DFT results

With r²SCAN+rVV10, we obtain for the band of the bend of OH bonded to Si (mixed with the Si-O stretch of OH bonded to Si; motion of the slab's own bonds; the higher in wavenumber of 2 such; one mode per cell) at the reacting site before the step O-HfCl3* + glycol → O-HfCl2(OCH2CH2OH)* + HCl (earlier: HfCl4 binds at O-H and loses Cl as HCl) on α-cristobalite SiO2(101) with 4.9 single silanols per nm² (1.6 nm² cell) (remark: not checked against measurements) a surface-normal component of the infrared intensity per cell of 2.6 km/mol.
With DFT-PBEsol, we obtain for the band of the symmetric C-H stretch of CH2 bonded to C and Zn (one mode per cell) at the reacting site after the step ZnEt2 → ZnEt* + Et* on clean Mo(110) surface (A_cell = 1.1 nm²) (remark: not checked against measurements; the product may have lower forms) a surface-normal component of the infrared intensity per cell of 3.0 km/mol.
With DFT-PBEsol, we obtain for the band of the rock of CH3 bonded to Al (the higher in wavenumber of 2 such; one mode per cell) at the reacting site after the step Si-H* + AlMe3 → Si-AlMe2* + CH4 on hydrogen-terminated silicon (100)-(2×1) with one hydrogen atom at each end of every dimer (A_cell = 1.2 nm²) (remark: not checked against measurements; the product may have lower forms; rough, from few k-points) a sum of the two in-plane components of the infrared intensity per cell of 54 km/mol.
Calculations on the band of the W-F stretch of F bonded to W (the lower in wavenumber of 2 such; one mode per cell) at the reacting site after the step O-H* + O-WF5* → (O)2WF4* + HF (earlier: WF6 binds at O-H and loses F as HF) on OH-terminated amorphous InGaZnO4 (6.9 OH nm⁻²) (A_cell = 1.2 nm²) with rev-vdW-DF2 (remark: not checked against measurements; one small patch, and a learned potential made the glass; the product may have lower forms) yield a surface-normal component of the infrared intensity per cell of 10 km/mol.
With r²SCAN+rVV10, we obtain for the band of the Mo-Cl stretch of Cl bonded to Mo (one mode per cell) at the reacting site after the step MoO2Cl2 → MoO2Cl* + Cl* on clean Co(0001) surface (A_cell = 0.8 nm²) (remark: not checked against measurements; the product may have lower forms) a surface-normal component of the infrared intensity per cell of 30 km/mol.
Calculations on the band of the C-H stretch of CH2 bonded to C and two Rh (the lower in wavenumber of 2 such; one mode per cell) at the reacting site before the step Et* + H* → C2H6 (earlier: C2H6 dissociates at a bond to H) on bare Rh(111) (1.0 nm² cell) with rev-vdW-DF2 (remark: not checked against measurements) yield a surface-normal component of the infrared intensity per cell of 7.0 km/mol.
With r²SCAN+rVV10, we obtain for the band of the C-H stretch of CH3 bonded to N (the lower in wavenumber of 2 such; one mode per cell) at the reacting site after the step SiMe3(NMe2) → SiMe3* + NMe2* on bare monoclinic ZrO2(-111) (1.3 nm² cell) (remark: not checked against measurements; the product may have lower forms) a surface-normal component of the infrared intensity per cell of 11 km/mol.
With DFT-PBEsol, we obtain for the band of the antisymmetric C-H stretch of CH3 bonded to N (the lower in wavenumber of 2 such; one mode per cell) at the reacting site after the step SiMe3(NMe2) → SiMe3* + NMe2* on bare La2O3(0001) in its hexagonal phase (A_cell = 1.2 nm²) (remark: not checked against measurements; the product may have lower forms; rough, from few k-points) a sum of the two in-plane components of the infrared intensity per cell of 73 km/mol.
With DFT-PBEsol, we obtain for the band of the scissor of SiH2 bonded to C and Si (one mode per cell) at the reacting site after the step SiH3CH3(g) → SiH2CH3* + H* (at the two atoms of one dimer (bare Si and bare Si)) on clean Si0.25Ge0.75(001)-2×1 (2.5 nm² cell) (remark: not checked against measurements; the product may have lower forms) a surface-normal component of the infrared intensity per cell of 1.4 km/mol.
Calculations on the band of the Ru-C stretch of CH3 bonded to Al and Ru (mixed with the Al-C stretch of CH3 bonded to Al and Ru; one mode per cell) at the reacting site after the step AlMe3 → AlMe2* + Me* on bare Ru(0001) (1.0 nm² cell) with rev-vdW-DF2 (remark: not checked against measurements; the product may have lower forms) yield a surface-normal component of the infrared intensity per cell of 2.0 km/mol.
Calculations on the band of the symmetric N-H stretch of weakly hydrogen-bonded NH2 bonded to Si (one mode per cell) at the reacting site after the step Ru(chd)(CO)3 → Ru(chd)(CO)2* + CO (chd = 1,3-cyclohexadiene) on β-Si3N4(0001) with 6.0 NH2 and 6.0 NH per nm² (1.5 nm² cell) with rev-vdW-DF2 (remark: not checked against measurements; the product may have lower forms) yield a surface-normal component of the infrared intensity per cell of 5.0 km/mol.
With rev-vdW-DF2, we obtain for the band of the antisymmetric deformation of CH3 bonded to N (the higher in wavenumber of 2 such; 2 modes per cell) at the reacting site after the step SiMe3(NMe2) → SiMe3* + NMe2* on bare Cu(111) (0.9 nm² cell) (remark: not checked against measurements; the product may have lower forms) a surface-normal component of the infrared intensity per cell of 2.4 km/mol.
With rev-vdW-DF2, we obtain for the band of the S-H stretch of weakly hydrogen-bonded SH bonded to three Zn (one mode per cell) at the reacting site after the step S-H* + HfCl4 → S-HfCl3* + HCl on cubic (zinc-blende) ZnS(110) with H2S adsorbed two-thirds molecularly and one-third dissociatively as SH and H, at one molecule per surface Zn site (A_cell = 1.2 nm²) (remark: not checked against measurements; the product may have lower forms) a surface-normal component of the infrared intensity per cell of 21 km/mol.
With rev-vdW-DF2, we obtain for the band of the antisymmetric Mo-F stretch of F bonded to Mo (one mode per cell) at the reacting site before the step O-MoF5* + H2O → O-MoF4(OH)* + HF (earlier: MoF6 binds at O-H and loses F as HF) on hydroxylated monoclinic HfO2(-111), with 2.3 terminal OH and 2.3 bridging OH per nm² (1.3 nm² cell) (remark: not checked against measurements; other bonds also changed, which the equation doesn't show) a surface-normal component of the infrared intensity per cell of 0.0 km/mol.
With r²SCAN+rVV10, we obtain for the band of the bend of CH bonded to two C and two Ta (the 2nd highest in wavenumber of 9 such; 2 modes per cell) at the reacting site after the step RuCp2 → Ru(C5H5)* + C5H5* on clean Ta(110) surface (A_cell = 1.2 nm²) (remark: not checked against measurements; the product may have lower forms) a surface-normal component of the infrared intensity per cell of 0.0 km/mol.
Calculations on the band of the C-C stretch of CH3 bonded to C (mixed with the C-C stretch of C bonded to three C and Ru; skeletal bend at Ru bonded to six C and O; the lower in wavenumber of 2 such; one mode per cell) at the reacting site after the step Ru(dmbd)(CO)3 → Ru(dmbd)(CO)2* + CO (dmbd = 2,3-dimethylbutadiene) on α-Al2O3(0001) (hydroxylated, bridging OH: 15.3 nm⁻²) (A_cell = 1.4 nm²) with DFT-PBEsol (remark: not checked against measurements; the product may have lower forms) yield a surface-normal component of the infrared intensity per cell of 0.6 km/mol.
Calculations on the band of the bend of SiH bonded to three Si (2 modes per cell) at the reacting site after the step PH3(g) → PH2* + H* (at the two atoms of one dimer (bare Si and bare Si)) on clean Si0.75Ge0.25(001)-2×1 (2.4 nm² cell) with DFT-PBEsol (remark: not checked against measurements; the product may have lower forms) yield a surface-normal component of the infrared intensity per cell of 0.0 km/mol.
With DFT-PBEsol, we obtain for the band of the rock of CH3 bonded to Si (mixed with the antisymmetric Si-C stretch of CH3 bonded to Si; the 3rd highest in wavenumber of 3 such; 2 modes per cell) at the reacting site after the step SiMe3(NMe2) → SiMe3* + NMe2* on Ga2O3(010) (β phase, clean surface) (A_cell = 1.4 nm²) (remark: not checked against measurements; the product may have lower forms; rough, from few k-points) a sum of the two in-plane components of the infrared intensity per cell of 2.5 km/mol.
Calculations on the band of the antisymmetric Ir-O stretch of O bonded to two Ir and Ru (one mode per cell) at the reacting site after the step RuCp2 → Ru(C5H5)* + C5H5* on O/Ir(111) at θ = 1/4 ML, fcc hollow sites, (2×2) (A_cell = 1.0 nm²) with DFT-PBEsol (remark: not checked against measurements; the product may have lower forms) yield a surface-normal component of the infrared intensity per cell of 0.0 km/mol.
Calculations on the band of the antisymmetric N-H stretch of weakly hydrogen-bonded NH2 bonded to Al (2 modes per cell) at the reacting site after the step N-H* + N-Hf(NH2)3* → (N)2Hf(NH2)2* + NH3 (earlier: HfCl4 binds at N-H and loses Cl as HCl, then NH3 replaces the grafted group's Cl with NH2, releasing HCl (three times)) on AlN(10-10), with one NH2 on each top Al and one H on each top N (0.9 nm² cell) with DFT-PBEsol (remark: not checked against measurements; the product may have lower forms; rough, from few k-points) yield a sum of the two in-plane components of the infrared intensity per cell of 270 km/mol.
Calculations on the band of the symmetric Ge-H stretch of GeH3 bonded to Ge (one mode per cell) at the reacting site after the step GeH4(g) → GeH3* + H* (at the two atoms of one dimer (bare Ge and bare Ge)) on bare germanium (001) surface with a 2×1 reconstruction (A_cell = 2.6 nm²) with rev-vdW-DF2 (remark: not checked against measurements; the product may have lower forms) yield a surface-normal component of the infrared intensity per cell of 32 km/mol.
Calculations on the band of the bend of OH bonded to three In (the higher in wavenumber of 2 such; one mode per cell) at the reacting site before the step O-H* + MoO2Cl2 → O-MoO2Cl* + HCl on hydroxylated bixbyite-type In2O3(111) (3.4 bridging OH nm⁻²) (A_cell = 1.8 nm²) with DFT-PBEsol (remark: not checked against measurements) yield a surface-normal component of the infrared intensity per cell of 0.9 km/mol.
Calculations on the band of the rock of CH3 bonded to N (mixed with the antisymmetric N-C stretch of CH3 bonded to N; the 4th highest in wavenumber of 4 such; one mode per cell) at the reacting site after the step SiMe3(NMe2) → SiMe3* + NMe2* on clean Au(111) surface (A_cell = 1.2 nm²) with r²SCAN+rVV10 (remark: not checked against measurements; the real surface's full reconstruction is left out; the product may have lower forms) yield a surface-normal component of the infrared intensity per cell of 0.0 km/mol.